DFT results

K2ZnSiO4 (space group Pca21), (100) surface by r2SCAN meta-GGA => γ_surf 0.8 J m-2
molybdenum boron carbide (Mo2BC) (space group Cmcm, No. 63), (111) surface plane by r2SCAN meta-GGA => γ_surf 1.9 J m-2